## BaSc2S4O12 in No. 2
MACE-MPA-0 (machine-learned potential) results
volume per atom: 16.1 Å^3/atom